First-principles data

At the HSE06 (partly with r2SCAN force constants) + T-matrix and Boltzmann transport level, a C_{O} center in corundum-type gallium oxide (defect charge +4, off-center C resembling an interstitial next to a vacancy, scattering by free carriers excluded, 1e20 defects per cm³) (remark: the same calculation in r2SCAN missed its lab check on dopants that give free carriers; the defect's scattering is probably a little low) shows a mode-averaged phonon-defect scattering rate at ν = 1.5 THz of 50 ns⁻¹, a mode-averaged phonon-defect scattering rate at ν = 2 THz of 240 ns⁻¹, a mode-averaged phonon-defect scattering rate at ν = 3 THz of 380 ns⁻¹, a mode-averaged phonon-defect scattering rate at ν = 4 THz of 260 ns⁻¹, a mode-averaged phonon-defect scattering rate at ν = 6 THz of 250 ns⁻¹ and a mode-averaged phonon-defect scattering rate at ν = 8 THz of 280 ns⁻¹.

According to HSE06 (partly with r2SCAN force constants) + T-matrix and Boltzmann transport, a Mo_{Al} center in wurtzite aluminum nitride (charge state +1, 2 unpaired electrons, free-carrier scattering neglected, defect concentration 1 × 10²⁰ cm⁻³) (remark: the same calculation in r2SCAN missed its lab check on dopants that give free carriers; the defect's scattering is probably a little low; leaves out scattering by the defect's spin or reorientation) has a mode-averaged phonon-defect scattering rate at ν = 2 THz of 3.5 ns⁻¹, a mode-averaged phonon-defect scattering rate at ν = 3 THz of 250 ns⁻¹, a mode-averaged phonon-defect scattering rate at ν = 4 THz of 130 ns⁻¹, a mode-averaged phonon-defect scattering rate at ν = 6 THz of 110 ns⁻¹, a mode-averaged phonon-defect scattering rate at ν = 8 THz of 82 ns⁻¹ and a mode-averaged phonon-defect scattering rate at ν = 12 THz of 77 ns⁻¹.

At the PBEsol (partly with r2SCAN force constants) + T-matrix and Boltzmann transport level, a Pt_{C} center in cubic diamond (carbon) (charge state -1, 3 unpaired electrons, free-carrier scattering neglected, defect concentration 1 × 10²⁰ cm⁻³) (remark: the same calculation in r2SCAN missed its lab check on dopants that give free carriers; leaves out scattering by the defect's spin or reorientation; from a small supercell, whose images affect the defect strongly) shows a mode-averaged phonon-defect scattering rate at ν = 4 THz of 270 ns⁻¹, a mode-averaged phonon-defect scattering rate at ν = 6 THz of 110 ns⁻¹, a mode-averaged phonon-defect scattering rate at ν = 8 THz of 44 ns⁻¹, a mode-averaged phonon-defect scattering rate at ν = 12 THz of 48 ns⁻¹, a mode-averaged phonon-defect scattering rate at ν = 16 THz of 120 ns⁻¹ and a mode-averaged phonon-defect scattering rate at ν = 24 THz of 120 ns⁻¹.

At the r2SCAN + T-matrix and Boltzmann transport level, Mg on Ga's site in zinc-blende GaAs (F-43m) (charge -1, no free-carrier scattering, 1e20 defects/cm³) (remark: this method missed its lab check on dopants that give free carriers; the defect's scattering is probably a little low) shows a mode-averaged phonon-defect scattering rate at ν = 0.5 THz of 0.023 ns⁻¹, a mode-averaged phonon-defect scattering rate at ν = 1 THz of 0.44 ns⁻¹, a mode-averaged phonon-defect scattering rate at ν = 1.5 THz of 3.8 ns⁻¹, a mode-averaged phonon-defect scattering rate at ν = 2 THz of 23 ns⁻¹, a mode-averaged phonon-defect scattering rate at ν = 3 THz of 19 ns⁻¹ and a mode-averaged phonon-defect scattering rate at ν = 4 THz of 5.7 ns⁻¹.

At the r2SCAN + T-matrix and Boltzmann transport level, a Pb_{Si} center in zinc blende silicon carbide (defect conc. 1E20/cm³, charge 0) (remark: this method missed its lab check) shows a mode-averaged phonon-defect scattering rate at ν = 2 THz of 6.3 ns⁻¹, a mode-averaged phonon-defect scattering rate at ν = 3 THz of 290 ns⁻¹, a mode-averaged phonon-defect scattering rate at ν = 4 THz of 370 ns⁻¹, a mode-averaged phonon-defect scattering rate at ν = 6 THz of 65 ns⁻¹, a mode-averaged phonon-defect scattering rate at ν = 8 THz of 61 ns⁻¹ and a mode-averaged phonon-defect scattering rate at ν = 12 THz of 68 ns⁻¹.

According to r2SCAN + T-matrix and Boltzmann transport, a substitutional vanadium impurity at the Zn site in wurtzite zinc oxide (P63mc, hexagonal) (N_defect = 1e20 cm^-3, charge state +3, free-carrier scattering omitted) (remark: this method missed its lab check on dopants that give free carriers; the defect's scattering is probably a little low; the longest shear waves are probably too slow) has a mode-averaged phonon-defect scattering rate at ν = 0.5 THz of 0.095 ns⁻¹ and a mode-averaged phonon-defect scattering rate at ν = 1 THz of 0.94 ns⁻¹.

At the PBEsol (partly with r2SCAN force constants) + T-matrix and Boltzmann transport level, a Mg_{Si} center in zinc blende GeSi (ordered cell, defect charge -2, defect density 1e20 cm⁻³, scattering by free carriers not included) (remark: the same calculation in r2SCAN missed its lab check on dopants that give free carriers; the change in the bonds probably reaches beyond the atoms calculated; the real, disordered material conducts heat much less well) shows a mode-averaged phonon-defect scattering rate at ν = 0.5 THz of 0.050 ns⁻¹, a mode-averaged phonon-defect scattering rate at ν = 1 THz of 0.96 ns⁻¹, a mode-averaged phonon-defect scattering rate at ν = 1.5 THz of 9.7 ns⁻¹, a mode-averaged phonon-defect scattering rate at ν = 2 THz of 190 ns⁻¹, a mode-averaged phonon-defect scattering rate at ν = 3 THz of 91 ns⁻¹ and a mode-averaged phonon-defect scattering rate at ν = 4 THz of 72 ns⁻¹.

According to HSE06 (partly with r2SCAN force constants) + T-matrix and Boltzmann transport, a Si_{i} center in zinc blende indium arsenide (F-43m, cubic) (N_defect = 1e20 cm^-3, charge state +2, free-carrier scattering omitted) (remark: the same calculation in r2SCAN missed its lab check on dopants that give free carriers; the defect's scattering is probably a little low) has a mode-averaged phonon-defect scattering rate at ν = 0.5 THz of 0.020 ns⁻¹, a mode-averaged phonon-defect scattering rate at ν = 1 THz of 1.3 ns⁻¹, a mode-averaged phonon-defect scattering rate at ν = 1.5 THz of 40 ns⁻¹ and a mode-averaged phonon-defect scattering rate at ν = 2 THz of 89 ns⁻¹.

According to r2SCAN + T-matrix and Boltzmann transport, a F_{P} center in 3C-gallium phosphide (q = +2, F relaxed off-site, no electron–phonon scattering, defect density 1e20 cm⁻³) (remark: this method missed its lab check on dopants that give free carriers; the defect's scattering is probably a little low) has a mode-averaged phonon-defect scattering rate at ν = 0.5 THz of 0.070 ns⁻¹, a mode-averaged phonon-defect scattering rate at ν = 1 THz of 1.4 ns⁻¹, a mode-averaged phonon-defect scattering rate at ν = 1.5 THz of 12 ns⁻¹, a mode-averaged phonon-defect scattering rate at ν = 2 THz of 68 ns⁻¹ and a mode-averaged phonon-defect scattering rate at ν = 3 THz of 75 ns⁻¹.

According to HSE06 (partly with r2SCAN force constants) + T-matrix and Boltzmann transport, a Be_{B} center in cubic boron nitride (N_defect = 1e20 cm^-3, charge state -1, free-carrier scattering omitted) (remark: the same calculation in r2SCAN missed its lab check on dopants that give free carriers; the defect's scattering is probably a little low) has a mode-averaged phonon-defect scattering rate at ν = 3 THz of 0.013 ns⁻¹, a mode-averaged phonon-defect scattering rate at ν = 4 THz of 0.043 ns⁻¹, a mode-averaged phonon-defect scattering rate at ν = 6 THz of 0.23 ns⁻¹, a mode-averaged phonon-defect scattering rate at ν = 8 THz of 0.79 ns⁻¹, a mode-averaged phonon-defect scattering rate at ν = 12 THz of 5.7 ns⁻¹ and a mode-averaged phonon-defect scattering rate at ν = 16 THz of 27 ns⁻¹.

According to PBEsol (partly with r2SCAN force constants) + T-matrix and Boltzmann transport, a C_{O} center in bixbyite indium oxide (Ia-3, cubic) (1 × 10²⁰ cm⁻³ defects in the -1 charge state, 1 unpaired electron each, excluding scattering by free carriers) (remark: the same calculation in r2SCAN missed its lab check on dopants that give free carriers; the defect's scattering is probably a little low; leaves out scattering by the defect's spin or reorientation; the change in the bonds probably reaches beyond the atoms calculated) has a mode-averaged phonon-defect scattering rate at ν = 0.5 THz of 0.037 ns⁻¹, a mode-averaged phonon-defect scattering rate at ν = 1 THz of 0.62 ns⁻¹, a mode-averaged phonon-defect scattering rate at ν = 1.5 THz of 3.6 ns⁻¹, a mode-averaged phonon-defect scattering rate at ν = 2 THz of 15 ns⁻¹, a mode-averaged phonon-defect scattering rate at ν = 3 THz of 39 ns⁻¹ and a mode-averaged phonon-defect scattering rate at ν = 4 THz of 39 ns⁻¹.

At the PBEsol (partly with r2SCAN force constants) + T-matrix and Boltzmann transport level, a H_{i} center in β-silicon nitride (N_defect = 1e20 cm^-3, charge state -1, free-carrier scattering omitted) (remark: the same calculation in r2SCAN missed its lab check on dopants that give free carriers; the defect's scattering is probably a little low; this method makes the pure crystal's conductivity far too high) shows a mode-averaged phonon-defect scattering rate at ν = 2 THz of 0.45 ns⁻¹, a mode-averaged phonon-defect scattering rate at ν = 3 THz of 3.6 ns⁻¹, a mode-averaged phonon-defect scattering rate at ν = 4 THz of 5.7 ns⁻¹, a mode-averaged phonon-defect scattering rate at ν = 6 THz of 40 ns⁻¹, a mode-averaged phonon-defect scattering rate at ν = 8 THz of 75 ns⁻¹ and a mode-averaged phonon-defect scattering rate at ν = 12 THz of 76 ns⁻¹.